Simulation summary

Within r²SCAN + SOC, free holes in NaCl-type praseodymium(III) nitride (remark: The undoped crystal's own electrons and holes change the coefficient by 10 μV/K or more up to 10¹⁹ per cm³ at 300 K, up to 10²⁰ at 600 K and up to 10²⁰ at 900 K, and the second set's often at heavier doping and lower temperature too. Those values, of which some even have their sign reversed, hang on the gap, and on giving electrons and holes the same relaxation time. r2SCAN usually makes a gap too narrow. In the DFT code and without spin-orbit coupling, HSE06 gives these bands a gap of 0.54 eV) is found to have a maximum power factor divided by relaxation time at room temperature of 30 ×10¹⁰ W/(m K² s), a maximum power factor divided by relaxation time at 600 K of 96 ×10¹⁰ W/(m K² s) and a maximum power factor divided by relaxation time at 900 K of 160 ×10¹⁰ W/(m K² s). Within HSE06 + SOC, electron transport in x-calcium orthosilicate (P21/c) is found to have a maximum power factor divided by relaxation time at room temperature of 2.9 ×10¹⁰ W/(m K² s), a maximum power factor divided by relaxation time at 600 K of 8.2 ×10¹⁰ W/(m K² s) and a maximum power factor divided by relaxation time at 900 K of 15 ×10¹⁰ W/(m K² s). Holes in PrRh3C (Pm-3m) was studied in HSE06, where its maximum power factor divided by relaxation time at 600 K equals 0.12 ×10¹⁰ W/(m K² s) and its maximum power factor divided by relaxation time at 900 K equals 1.6 ×10¹⁰ W/(m K² s). Holes in SnSe2 (R-3m) was studied in r²SCAN + SOC (remark: The undoped crystal's own electrons and holes change the coefficient by 10 μV/K or more up to 10¹⁹ per cm³ at 600 K and up to 10²⁰ at 900 K, and the second set's often at heavier doping and lower temperature too. Those values, of which some even have their sign reversed, hang on the gap, and on giving electrons and holes the same relaxation time. r2SCAN usually makes a gap too narrow. HSE06 gives these bands a gap of 0.95 eV), where its maximum power factor divided by relaxation time at room temperature equals 66 ×10¹⁰ W/(m K² s), its maximum power factor divided by relaxation time at 600 K equals 110 ×10¹⁰ W/(m K² s) and its maximum power factor divided by relaxation time at 900 K equals 140 ×10¹⁰ W/(m K² s). Within r²SCAN + SOC, electron transport in cubic NaBaIrH6 (F-43m) is found to have a maximum power factor divided by relaxation time at room temperature of 10 ×10¹⁰ W/(m K² s), a maximum power factor divided by relaxation time at 600 K of 27 ×10¹⁰ W/(m K² s) and a maximum power factor divided by relaxation time at 900 K of 47 ×10¹⁰ W/(m K² s). Electron transport in rhombohedral TlDyTe2 (R-3m) was studied in HSE06, where its maximum power factor divided by relaxation time at room temperature equals 27 ×10¹⁰ W/(m K² s), its maximum power factor divided by relaxation time at 600 K equals 56 ×10¹⁰ W/(m K² s) and its maximum power factor divided by relaxation time at 900 K equals 81 ×10¹⁰ W/(m K² s). Within HSE06 + SOC, electrons in AgScSnS4 (Imma) is found to have a maximum power factor divided by relaxation time at room temperature of 2.3 ×10¹⁰ W/(m K² s), a maximum power factor divided by relaxation time at 600 K of 9.3 ×10¹⁰ W/(m K² s) and a maximum power factor divided by relaxation time at 900 K of 20 ×10¹⁰ W/(m K² s). Holes in KAg2SbS4 (I-42m) was studied in HSE06 + SOC, where its max. power factor/τ (Seebeck magnitude ≥ 100 μV/K, T = 300 K) equals 3.2 ×10¹⁰ W/(m K² s) and its max. power factor/τ (Seebeck magnitude ≥ 100 μV/K, T = 600 K) equals 9.9 ×10¹⁰ W/(m K² s). Within r²SCAN + SOC, electron transport in hexagonal NaAuTe (P63/mmc) (remark: The undoped crystal's own electrons and holes change the coefficient by 10 μV/K or more up to 10¹⁹ per cm³ at 300 K, up to 10²⁰ at 600 K and up to 10²⁰ at 900 K, and the second set's often at heavier doping and lower temperature too. Those values hang on the overlap, and on giving electrons and holes the same relaxation time. r2SCAN can close a real gap) is found to have a maximum power factor divided by relaxation time at room temperature of 4.0 ×10¹⁰ W/(m K² s), a maximum power factor divided by relaxation time at 600 K of 9.0 ×10¹⁰ W/(m K² s) and a maximum power factor divided by relaxation time at 900 K of 13 ×10¹⁰ W/(m K² s). Within r²SCAN + SOC, holes in BaZn2Sb2 (Pnma) (remark: The undoped crystal's own electrons and holes change the coefficient by 10 μV/K or more up to 10¹⁹ per cm³ at 300 K, up to 10²⁰ at 600 K and up to 10²⁰ at 900 K, and the second set's often at heavier doping and lower temperature too. Those values, of which some even have their sign reversed, hang on the overlap, and on giving electrons and holes the same relaxation time. r2SCAN can close a real gap. HSE06 gives these bands a gap of 0.05 eV) is found to have a max. power factor/τ (Seebeck magnitude ≥ 100 μV/K, T = 600 K) of 8.8 ×10¹⁰ W/(m K² s) and a max. power factor/τ (Seebeck magnitude ≥ 100 μV/K, T = 900 K) of 18 ×10¹⁰ W/(m K² s). Electrons in HgMoO4 (C2/c) was studied in HSE06 + SOC, where its maximum power factor divided by relaxation time at room temperature equals 27 ×10¹⁰ W/(m K² s), its maximum power factor divided by relaxation time at 600 K equals 60 ×10¹⁰ W/(m K² s) and its maximum power factor divided by relaxation time at 900 K equals 80 ×10¹⁰ W/(m K² s). Free holes in antiperovskite rubidium auride oxide was studied in HSE06 + SOC, where its maximum power factor divided by relaxation time at room temperature equals 52 ×10¹⁰ W/(m K² s), its maximum power factor divided by relaxation time at 600 K equals 95 ×10¹⁰ W/(m K² s) and its maximum power factor divided by relaxation time at 900 K equals 120 ×10¹⁰ W/(m K² s).